- a-InGaZnO4 (cooling rate 3 K/ps), Zn atom (bonded to 4 O at 1.94 to 2.15 Å), defect-free, quenched sample 8: LAK on r²SCAN geometries (remark: such values missed their lab check; a learned potential made the glass) electric quadrupole interaction constant C_Q(⁶⁷Zn) 34.6 MHz
- aqueous cleavage of the Si-O bond of Si(CH3)3-OSiH3 (a cluster model of a low-k organosilicate) by HF with acetic acid, 3 further explicit waters, etchant at 1 mol/L, its parts already together, direct path with no adduct: r²SCAN-D4/SMD//B3LYP-D4 (remark: this method missed its lab check) G(reactant complex) − G(separated reactants) at 25 °C 22.7 kJ/mol, ΔG(25 °C) for separated reactants → TS (Si–O cleavage with Si–F formation and 2 H transfers) 92.0 kJ/mol, Gibbs free energy of the product complex relative to the separated reactants at 25 °C 14.5 kJ/mol